Computed values

| formula | case | functional | remark | d_min(Zn–O) [Å] | largest bonded Zn–O distance [Å] | Zn(surface)-O(adsorbate) bond distance [Å] |
|---|---|---|---|---|---|---|
| hydroxylated wurtzite ZnO(0001) (5.6 bridging OH/nm²) | surface Zn atom (bonded to 3 O, and to O of the adsorbate; 1.3 Å below the adsorbate-free surface's top heavy atom) beside intact adsorbed CO, coverage 0.92 per nm² | r²SCAN+rVV10 | the slab has an unscreened polarization field; a bond of the surface opens | 1.96 | 2.01 | 2.07 |